Compound, Symmetry, System, expt., Functional, Result
KCaP, P4/nmm, -, -, PET-MAD-S 1.6 (machine-learned potential), wavenumber of the lowest-lying optical phonon at the Brillouin zone centre (negative if imaginary) 60.34 cm^-1
CdNaPS4, I-4, -, -, r²SCAN, wavenumber of the lowest-lying optical phonon at the Brillouin zone centre (negative if imaginary) 34.70 cm^-1; ε_∞ (isotropic average) 3.959; orientationally averaged refractive index in the long-wavelength limit 1.990; birefringence (n_e − n_o) -0.012
intermetallic YNiCu, P-6m2, -, -, r²SCAN, wavenumber of the lowest-lying optical phonon at the Brillouin zone centre (negative if imaginary) 122.4 cm^-1
copper niobium antimonide CuNb2Sb3, P-4m2, under uniaxial strain of -0.75% in the [001] direction, -, HSE, wavenumber of the lowest-lying optical phonon at the Brillouin zone centre (negative if imaginary) 94.06 cm^-1
AlF6Sb, R-3, -, -, HSE, wavenumber of the lowest-lying optical phonon at the Brillouin zone centre (negative if imaginary) 71.50 cm^-1
B20 CoSi, -, under uniaxial strain of -2.4% in the [110] direction, -, PET-OMat-S (machine-learned potential), wavenumber of the lowest-lying optical phonon at the Brillouin zone centre (negative if imaginary) 184.9 cm^-1
Al3As2BN2, P3m1, with the lattice vectors of Al3BN2P2, -, GGA-PBEsol, wavenumber of the lowest-lying optical phonon at the Brillouin zone centre (negative if imaginary) 42.81 cm^-1
lithium copper vanadium selenide LiCu2VSe4, P-42m, -, -, r²SCAN, wavenumber of the lowest-lying optical phonon at the Brillouin zone centre (negative if imaginary) 73.11 cm^-1
8H-SiC, P63mc, +1% biaxial strain in the (0001) plane, "unstrained SiC (4H, P63mc): thermal conductivity = 345 W/(m K) (single crystal, along c, 300 K, semi-insulating); unstrained SiC (6H, P63mc): thermal conductivity = 4.9 W/(cm K) (298 K); unstrained SiC (hexagonal α, P63mc): thermal conductivity = 490 W/(m K) (single crystal, in the basal plane, 298 K)", r²SCAN, wavenumber of the lowest-lying optical phonon at the Brillouin zone centre (negative if imaginary) 115.2 cm^-1; isotropic average of the lattice thermal conductivity tensor at 300 K 306.8 W/mK; in-plane (⊥ c) lattice thermal conductivity at 300 K 344.6 W/mK; phonon thermal conductivity along the c-axis at 300 K 231.2 W/mK; average κ_L at 300 K (isotopically pure) 342.8 W/mK
8H-ZnS, P63mc, -, "ZnS (cubic, F-43m): refractive index = 2.3 (at 1060 nm, 298 K); ZnS (wurtzite, P63mc): size of the birefringence = 0.004 (single crystal, at 1400 nm); ZnS (zincblende, F-43m): electronic permittivity = 5.15", GGA-PBEsol, wavenumber of the lowest-lying optical phonon at the Brillouin zone centre (negative if imaginary) 33.23 cm^-1; ε_∞ (isotropic average) 6.079; orientationally averaged refractive index in the long-wavelength limit 2.466; birefringence (n_e − n_o) 0.006
intermetallic Y6Zn4AlGa, C2/m, -, -, r²SCAN, wavenumber of the lowest-lying optical phonon at the Brillouin zone centre (negative if imaginary) 70.79 cm^-1
Al3InP3Sb, P3m1, -, -, r²SCAN, wavenumber of the lowest-lying optical phonon at the Brillouin zone centre (negative if imaginary) 51.00 cm^-1